Computed values

Calculations on BaCu2As2 (P4/nmm) with r2SCAN yield a formation enthalpy of -0.61 eV atom⁻¹.
Calculations on Al2SSe2 (Cm) with LAK (remark: doubtful: it includes the strain energy of another functional's geometry) yield a formation enthalpy of -1.05 eV atom⁻¹.
With TM, we obtain for V5Sn (Cmmm) (remark: doubtful: it includes the strain energy of another functional's geometry) a formation enthalpy of -0.11 eV atom⁻¹.
Calculations on Ti2Ru (I4/mmm) with vdW-DF-cx yield a formation enthalpy of -0.51 eV atom⁻¹.
With PET-OMAD-S (machine-learned potential), we obtain for LiAgPtSn (F-43m) a formation enthalpy of -0.43 eV atom⁻¹.
With PET-OMat-S (machine-learned potential), we obtain for TbCu2Al3 (P6/mmm) a formation enthalpy of -0.44 eV atom⁻¹.
With HSE06, we obtain for La3SbAs2 (Immm) a formation enthalpy of -1.70 eV atom⁻¹.
With PBEsol, we obtain for HfWO5 (Amm2) a formation enthalpy of -2.64 eV atom⁻¹.
Calculations on Co2PtNiAlSi (I212121) with PET-OMat-S (machine-learned potential) yield a formation enthalpy of -0.26 eV atom⁻¹.
With vdW-DF2, we obtain for ZnPb3S2Se2 (Pmm2) a formation enthalpy of -0.61 eV atom⁻¹.
Calculations on Fe9Al2Zn (P-3m1) with MACE-MPA-0 (machine-learned potential) yield a formation enthalpy of -0.10 eV atom⁻¹.
With r2SCAN, we obtain for BaMg2PtSi (I4mm) a formation enthalpy of -0.62 eV atom⁻¹.
Calculations on CuHg2GaTeS3 (P1) with PBEsol yield a formation enthalpy of -0.33 eV atom⁻¹.
With PBEsol, we obtain for KAlGeO4 (I-4) a formation enthalpy of -2.27 eV atom⁻¹.
Calculations on CsTlI2 (R3m) with PBEsol yield a formation enthalpy of -1.20 eV atom⁻¹.
Calculations on Li2BaTiO4 (I-42m) with MACE-MPA-0 (machine-learned potential) yield a formation enthalpy of -2.77 eV atom⁻¹.
With PBEsol+D3, we obtain for Cs2CdSnBr6 (Fm-3m) a formation enthalpy of -1.53 eV atom⁻¹.
With r2SCAN, we obtain for Y2NiAuC (P4/mmm) a formation enthalpy of -0.66 eV atom⁻¹.
With r2SCAN+D3(BJ), we obtain for K3VO8 (I-42m) a formation enthalpy of -1.47 eV atom⁻¹.
Calculations on CdY2SiO6 (R-3) with PBEsol yield a formation enthalpy of -2.82 eV atom⁻¹.
With PET-MAD-S 1.6 (machine-learned potential), we obtain for Cd5S3Se2 (R3m) a formation enthalpy of -0.80 eV atom⁻¹.
With LDA, we obtain for NbMoRhAl5 (Pmm2) (remark: doubtful: it includes the strain energy of another functional's geometry) a formation enthalpy of -0.41 eV atom⁻¹.
Calculations on TiW5Si4 (P4/mmm) with BEEF-vdW yield a formation enthalpy of 0.07 eV atom⁻¹.
With LDA, we obtain for Ag2TeF6 (R-3) (remark: doubtful: it relaxed to a cell whose proportions differ from the given one's by over 8%) a formation enthalpy of -1.53 eV atom⁻¹.